Computed values

TaS2, sheet by DFT (PBEsol) → workfunction 6.03 eV
CoNiSSe in P3m1, 3 + 3 superlattice by DFT (PBE) → cell volume per atom 14.1 Å3/atom
MgCdSe2 in P3m1 by PBE+D3 → theoretical band-gap energy 1.30 eV
BiSbSeTe₂, 2D sheet, parallel bilayer, Te-on-Bi stacking by DFT-LDA (remark: doubtful) → ionization potential (IP) 5.70 eV
Cd₂ZnHgS₂Se₂ in No. 6, 1/1 superlattice by DFT (PBE) → ρ 5.604 g/cm³, average nearest-neighbor distance 2.519 angstrom, lattice parameter a 7.298 angstrom, b-axis lattice constant 4.193 angstrom, c-axis lattice parameter 7.326 angstrom, lattice angle β of the conventional cell 109.6 °
WMoSe₂S₂ in No. 187, 2/2 superlattice by rev-vdW-DF2 → mh* (harmonic average over directions) 0.815 m0
titanium diselenide, 2D sheet, 2L, θ = 180°, Se atop Ti by DFT (PBE) → E_vac − E_CBM 5.65 eV
MoWO6 in Fm-3m, 1 + 1 superlattice by PET-OMAD-S (machine-learned potential) → cell volume per atom 13.7 Å3/atom
HfZrS₂TeSe in No. 156, 4/4 superlattice by PBE+D3(BJ) → formation energy per atom -1.39 eV atom⁻¹
Al₄SbAsBi₂ in No. 115, 1/1 superlattice by DFT-LDA → theoretical band-gap energy 0.25 eV
ZrWSn2S8 in C2/m by DFT (PBEsol) → mean density of states in a window of roughly ±0.4 eV centred on EF 0.383 states/eV per atom
Ti₂Pt₂SiGe in No. 115, 2/2 superlattice by DFT (PBE) → mh* (harmonic average over directions) 0.704 m0
MoWRu4Co2 in P-6m2, 2 + 2 superlattice by DFT (PBE) → mean density of states in a window of roughly ±0.4 eV centred on EF 1.175 states/eV per atom, spin polarization around the Fermi energy -5.75 %, largest single-site spin moment (m_max) 1.368 Bohr magnetons
AlIn₂GaN₄ in No. 6, 2/2 superlattice by DFT (PBE) → cell volume per atom 13.5 Å3/atom
K₂TaNbO₆ in No. 225, 1/1 superlattice by HSE06@PBE → theoretical band-gap energy 3.60 eV [expt.: KTa0.5Nb0.5O3 (alloy): band gap = 3.6 eV]
Al₂AsP in No. 115, 2/2 superlattice by GFN1-xTB (tight binding) → cell volume per atom 21.5 Å3/atom
ZrPdSi₂ in No. 31 by PET-OMAD-S (machine-learned potential) → compression modulus 151 GPa
HfVO₄ in No. 113, 2/2 superlattice by DFT (PBE) → total magnetic moment per atom 0.17 Bohr magnetons per atom
InGaSb₂ in No. 156 by PET-OMat-S (machine-learned potential) → formation energy per atom -0.10 eV atom⁻¹
Bi2S3, sheet, two layers, parallel, S over a deeper S by r2SCAN+D3(BJ) → bilayer binding energy 0.292 J/m2
Ti₄Al₂CN in No. 187, 2/2 superlattice by DFT (PBEsol) → mean density of states in a window of roughly ±0.4 eV centred on EF 0.441 states/eV per atom
PbMgSe₂ in No. 186 by DFT (PBEsol) → mh* (harmonic average over directions) 0.525 m0
VAsBr, sheet, two layers, parallel, As over Br by PBE+D3(BJ) → total magnetic moment per atom 0.26 Bohr magnetons per atom
In3NPSb in P3m1 by DFT (PBE) → formation energy per atom 0.15 eV atom⁻¹